Computed values

CaLaO(BO3) (P-62m) was studied in DD-r2SCANH with spin-orbit coupling, where its Eg^dir − Eg (DD-r2SCANH) equals 0.00 eV.

BiBaO2I (Cmcm) was studied in DD-r2SCANH with spin-orbit coupling, where its Eg^dir − Eg (DD-r2SCANH) equals 0.20 eV.

SrBeF4 (Pna21) was studied in DD-r2SCANH with spin-orbit coupling, where its Eg^dir − Eg (DD-r2SCANH) equals 0.03 eV.

CaZnSe4C4N4 (P1) was studied in DD-r2SCANH with spin-orbit coupling, where its Eg^dir − Eg (DD-r2SCANH) equals 0.18 eV.

SnCs2Br6 (P-3m1) was studied in DD-r2SCANH with spin-orbit coupling, where its Eg^dir − Eg (DD-r2SCANH) equals 0.08 eV.

Within DD-r2SCANH with spin-orbit coupling, Ca2NaIO6 (P21/c) is found to have an Eg^dir − Eg (DD-r2SCANH) of 0.14 eV.

SnHfSr2O6 (P21/m) was studied in DD-r2SCANH with spin-orbit coupling, where its Eg^dir − Eg (DD-r2SCANH) equals 0.06 eV.

CdK2F4 (I4/mmm) was studied in DD-r2SCANH with spin-orbit coupling, where its Eg^dir − Eg (DD-r2SCANH) equals 1.26 eV.

Within DD-r2SCANH with spin-orbit coupling, ZnMg2TeO6 (P-1) is found to have an Eg^dir − Eg (DD-r2SCANH) of 0.04 eV.

Within DD-r2SCANH with spin-orbit coupling, AgRbO (I4/mmm) is found to have an Eg^dir − Eg (DD-r2SCANH) of 0.00 eV.

CaTeO3 (P21/c) was studied in DD-r2SCANH with spin-orbit coupling, where its Eg^dir − Eg (DD-r2SCANH) equals 0.00 eV.

Within DD-r2SCANH with spin-orbit coupling, YNaCs2H6 (Fm-3m) is found to have an Eg^dir − Eg (DD-r2SCANH) of 0.04 eV.

Within DD-r2SCANH, Ca5Si2N6 (C2/m) is found to have an Eg^dir − Eg (DD-r2SCANH) of 0.34 eV.

Ba3Pb5S8 (Pmm2) was studied in DD-r2SCANH with spin-orbit coupling, where its Eg^dir − Eg (DD-r2SCANH) equals 0.04 eV.

Within DD-r2SCANH with spin-orbit coupling, SnLiP (R3m) is found to have an Eg^dir − Eg (DD-r2SCANH) of 1.06 eV.

huntite-type SmAl3B4O12 was studied in DD-r2SCANH (remark: 4f levels left out), where its Eg^dir − Eg (DD-r2SCANH) equals 0.08 eV.

CdNO3Br (P1) was studied in DD-r2SCANH with spin-orbit coupling, where its Eg^dir − Eg (DD-r2SCANH) equals 0.00 eV.

Ca2H2(CN2) (P-3m1) was studied in DD-r2SCANH, where its Eg^dir − Eg (DD-r2SCANH) equals 0.95 eV.

W2ScCsO8 (P-3m1) was studied in DD-r2SCANH with spin-orbit coupling, where its Eg^dir − Eg (DD-r2SCANH) equals 0.05 eV.

Within DD-r2SCANH with spin-orbit coupling, Bi2Rb4O5 (P21/m) is found to have an Eg^dir − Eg (DD-r2SCANH) of 0.06 eV.

Within DD-r2SCANH with spin-orbit coupling, CuCsO (Cmcm) is found to have an Eg^dir − Eg (DD-r2SCANH) of 0.03 eV.

Within DD-r2SCANH, triclinic Mg2B2O5 is found to have an Eg^dir − Eg (DD-r2SCANH) of 0.10 eV.

Within DD-r2SCANH with spin-orbit coupling, BiSbS2I2 (Pmn21) is found to have an Eg^dir − Eg (DD-r2SCANH) of 0.10 eV.

SnPbF6 (R-3) was studied in DD-r2SCANH with spin-orbit coupling, where its Eg^dir − Eg (DD-r2SCANH) equals 0.41 eV.

Within DD-r2SCANH with spin-orbit coupling, Sn2NaBr5 (C2/c) is found to have an Eg^dir − Eg (DD-r2SCANH) of 0.09 eV.

BaSnB2O6 (R-3) was studied in DD-r2SCANH with spin-orbit coupling, where its Eg^dir − Eg (DD-r2SCANH) equals 0.28 eV.

Within DD-r2SCANH, MgS2C2N2 (C2/m) is found to have an Eg^dir − Eg (DD-r2SCANH) of 0.53 eV.

Within DD-r2SCANH, SO2 (Aea2) is found to have an Eg^dir − Eg (DD-r2SCANH) of 0.83 eV.

GeI2 (R-3m) was studied in DD-r2SCANH with spin-orbit coupling, where its Eg^dir − Eg (DD-r2SCANH) equals 0.03 eV.

Within DD-r2SCANH with spin-orbit coupling, NaRbS (P4/nmm) is found to have an Eg^dir − Eg (DD-r2SCANH) of 0.08 eV.

Within DD-r2SCANH with spin-orbit coupling, K2PtH4 (P42/mnm) is found to have an Eg^dir − Eg (DD-r2SCANH) of 0.01 eV.

Within DD-r2SCANH with spin-orbit coupling, half-Heusler PtScSb is found to have an Eg^dir − Eg (DD-r2SCANH) of 0.75 eV.